First-principles data

* short-circuited Ru(0001)/HfO₂(111)/Ru(0001) capacitor with a polar Pca2_1 film, 6 cation planes thick, hcp Ru strained to fit the film, abrupt single-domain model, polarization counted from cubic fluorite, with 1/2 H added for each outermost cation at its top interface, at the bottom electrode: PBEsol on r2SCAN+rVV10 geometries (remark: the same calculation in r2SCAN+rVV10 missed its lab check; includes any change in the interface's bonding) change in the electron barrier on polarization switching (pointing away from the electrode minus toward it) -0.19 eV
* W(110)/wz-Al₀.₆₇Sc₀.₃₃N(0001)/W(110) heterostructure under short-circuit conditions, 8 cation planes thick, ordered alloy with zigzag chains of the rarer cation, bcc W strained to fit the film, abrupt single-domain model, with 1/3 N removed for each outermost cation at its top interface, at the top electrode: PBEsol with a finer k-mesh on r2SCAN+rVV10 geometries (remark: the same calculation in r2SCAN+rVV10 missed its lab check; includes any change in the interface's bonding) change in the electron barrier on polarization switching (pointing away from the electrode minus toward it) -0.17 eV
* short-circuited Rh/o-Hf₀.₅Zr₀.₅O₂/Rh heterostructure (polar Pca2_1 phase, all layers (111)-oriented), 6 cation planes thick, ordered alloy, fcc Rh strained to fit the film, abrupt single-domain model, polarization counted from cubic fluorite, with 1/2 N added for each outermost cation at its top interface, at the top electrode: TASK on r2SCAN+rVV10 geometries (remark: the same calculation in r2SCAN+rVV10 missed its lab check; includes any change in the interface's bonding) change in the electron barrier on polarization switching (pointing away from the electrode minus toward it) 0.34 eV
* short-circuited Mo(110)/ZrO₂(001)/Mo(110) capacitor with a polar Pca2_1 film, 8 cation planes thick, bcc Mo strained to fit the film, abrupt single-domain model, polarization counted from cubic fluorite, with 1/2 O removed and 1/2 N added for each outermost cation at its top interface, at the bottom electrode: r2SCAN+rVV10 (remark: this method missed its lab check; includes any change in the interface's bonding) change in the electron barrier on polarization switching (pointing away from the electrode minus toward it) -0.04 eV, effective screening length -0.003 Å
* short-circuited Ag(111)/ZrO₂(001)/Ag(111) capacitor with a polar Pca2_1 film, 8 cation planes thick, fcc Ag strained to fit the film, abrupt single-domain model, polarization counted from cubic fluorite: PBEsol on r2SCAN+rVV10 geometries (remark: the same calculation in r2SCAN+rVV10 missed its lab check; the electrode is strained by up to 5.3%; includes any change in the interface's bonding) change in the electron barrier on polarization switching (pointing away from the electrode minus toward it) 0.05 eV
* short-circuited VN(111)/Ga₀.₆₇Sc₀.₃₃N(0001)/VN(111) capacitor with a wurtzite film and N-terminated electrodes, 8 cation planes thick, ordered alloy with zigzag chains of the rarer cation, rock-salt VN strained to fit the film, abrupt single-domain model: RPBE on r2SCAN+rVV10 geometries (remark: the same calculation in r2SCAN+rVV10 missed its lab check; an electrode reconstructed; includes any change in the interface's bonding) change in the electron barrier on polarization switching (pointing away from the electrode minus toward it) 0.35 eV
* wurtzite-phase ZnO (0001) layer between two grounded W-terminated WN (0001) contacts, 8 cation planes thick, NiAs-type WN strained to fit the film, single domain: RPBE on r2SCAN+rVV10 geometries (remark: the same calculation in r2SCAN+rVV10 missed its lab check; an interface reacted; carriers spilled into the film in r2SCAN+rVV10, so barriers and fields reflect a pinned band edge, not the interface; includes any change in the interface's bonding) change in the electron barrier on polarization switching (pointing away from the electrode minus toward it) 1.46 eV
* short-circuited TiN(111)/Al₀.₆₇Sc₀.₃₃N(0001)/TiN(111) capacitor with a wurtzite film and Ti-terminated electrodes, 8 cation planes thick, ordered alloy with zigzag chains of the rarer cation, rock-salt TiN strained to fit the film, abrupt single-domain model, with Sc in place of all the outermost cations at its top interface, at the bottom electrode: TASK on r2SCAN+rVV10 geometries (remark: the same calculation in r2SCAN+rVV10 missed its lab check; the electrode is strained by up to 5.6%; carriers spilled into the film in r2SCAN+rVV10, so barriers and fields reflect a pinned band edge, not the interface; includes any change in the interface's bonding) change in the electron barrier on polarization switching (pointing away from the electrode minus toward it) -1.38 eV
* a shorted capacitor of polar (Pca21) ZrO2 (001) between Ti-ended TiB2(0001) electrodes, 8 cation planes thick, AlB2-type TiB2 strained to fit the film, abrupt single-domain model, polarization counted from cubic fluorite: LDA on r2SCAN+rVV10 geometries (remark: the same calculation in r2SCAN+rVV10 missed its lab check; includes any change in the interface's bonding) change in the electron barrier on polarization switching (pointing away from the electrode minus toward it) 0.31 eV
* short-circuited W(110)/ZrO₂(001)/W(110) capacitor with a polar Pca2_1 film, 8 cation planes thick, bcc W strained to fit the film, abrupt single-domain model, polarization counted from cubic fluorite, with 1 O added for each outermost cation at its top interface, at the top electrode: LDA on r2SCAN+rVV10 geometries (remark: the same calculation in r2SCAN+rVV10 missed its lab check; includes any change in the interface's bonding) change in the electron barrier on polarization switching (pointing away from the electrode minus toward it) 0.53 eV
* short-circuited CoSi₂(001)/Hf₀.₅Zr₀.₅O₂(001)/CoSi₂(001) capacitor with a ferroelectric Pca2_1 film and Si-terminated electrodes, 8 cation planes thick, ordered alloy, fluorite-type CoSi2 strained to fit the film, abrupt single-domain model, polarization counted from cubic fluorite, with 1/2 O added and 1/2 H added for each outermost cation at its top interface, at the top electrode: RPBE on r2SCAN+rVV10 geometries (remark: the same calculation in r2SCAN+rVV10 missed its lab check; the electrode is strained by up to 5.1%; an electrode reconstructed; electrons in the film probably pin an interface's barrier; includes any change in the interface's bonding) change in the electron barrier on polarization switching (pointing away from the electrode minus toward it) 1.84 eV
* a shorted capacitor of polar (Pca21) Hf0.5Zr0.5O2 (001) between Ti-ended TiN(111) electrodes, 8 cation planes thick, ordered alloy, rock-salt TiN strained to fit the film, abrupt single-domain model, polarization counted from cubic fluorite, with W in place of the metal of the electrode's first plane at its top interface, at the bottom electrode: r2SCAN+rVV10 (remark: this method missed its lab check; includes any change in the interface's bonding) change in the electron barrier on polarization switching (pointing away from the electrode minus toward it) 0.58 eV, effective screening length 0.049 Å
* a shorted capacitor of wurtzite Al0.67Sc0.33N (0001) on Mo(110) and under W(110), 8 cation planes thick, ordered alloy with zigzag chains of the rarer cation, bcc Mo and bcc W strained to fit the film, abrupt single-domain model, at the top electrode: PBEsol on r2SCAN+rVV10 geometries (remark: the same calculation in r2SCAN+rVV10 missed its lab check; includes any change in the interface's bonding) change in the electron barrier on polarization switching (pointing away from the electrode minus toward it) -0.50 eV
* shorted FeCAP made of (001)-oriented Pca21 HfO₂ and (111)-oriented, titanium-terminated TiN electrodes, 8 cation planes thick, rock-salt TiN strained to fit the film, abrupt single-domain model, polarization counted from cubic fluorite, with 1 O added for each outermost cation at its top interface, at the bottom electrode: PBEsol with a finer k-mesh on r2SCAN+rVV10 geometries (remark: the same calculation in r2SCAN+rVV10 missed its lab check; includes any change in the interface's bonding) change in the electron barrier on polarization switching (pointing away from the electrode minus toward it) -0.18 eV
* Pt(111)/wz-Al₀.₆₇Sc₀.₃₃N(0001)/Pt(111) heterostructure under short-circuit conditions, 8 cation planes thick, ordered alloy with zigzag chains of the rarer cation, fcc Pt strained to fit the film, abrupt single-domain model, with Ta in place of the metal of the electrode's first plane at its top interface, at the bottom electrode: PBEsol on r2SCAN+rVV10 geometries (remark: the same calculation in r2SCAN+rVV10 missed its lab check; an electrode reconstructed; includes any change in the interface's bonding) change in the electron barrier on polarization switching (pointing away from the electrode minus toward it) -0.38 eV
* wurtzite ZnO(0001) capacitor with Hf(0001) electrodes under short-circuit boundary conditions, 8 cation planes thick, hcp Hf strained to fit the film, single domain: PBEsol with a finer k-mesh on r2SCAN+rVV10 geometries (remark: the same calculation in r2SCAN+rVV10 missed its lab check; an interface reacted; sensitive to the k-mesh; a band edge is near the Fermi level in r2SCAN+rVV10, so carriers may spill into the film; includes any change in the interface's bonding) change in the electron barrier on polarization switching (pointing away from the electrode minus toward it) -0.28 eV